Simulation summary

RPBE run on Ag diffusion along the coincidence interface of Cu(111) with bcc Ta(110), domain matching at 14:10 surface unit cells, 10.2° twist, Ta carrying strains of 3.1% and -2.7% (remark: the same calculation in r2SCAN missed its lab check; an idealized interface) finished: energy of substitutional Ag relative to the lowest-energy Ag configuration there = 0.00 eV, relative energy of the substitutional Ag–vacancy pair on Cu sites, referenced to the most stable Ag state there = 0.50 eV
DFT-r2SCAN run on intergranular silver diffusion along the Σ3(112)[1-10] symmetrical tilt boundary in fcc rhodium (remark: this method missed its lab check) finished: energy of substitutional Ag relative to the lowest-energy Ag configuration there = 0.00 eV, relative energy of the substitutional Ag–vacancy pair on Rh sites, referenced to the most stable Ag state there = 1.19 eV, relative energy of the Ag interstitial or interstitialcy, referenced to the most stable Ag state there = 2.73 eV